{"compound": "ordered BiAs0.5P0.5", "space_group": "R3m, no. 160", "method": "r²SCAN+rVV10", "mean Bader basin volume V_Bader of Bi [Å³]": 28.6, "mean Bader basin volume V_Bader of As [Å³]": 27.3, "mean Bader basin volume V_Bader of P [Å³]": 28.6}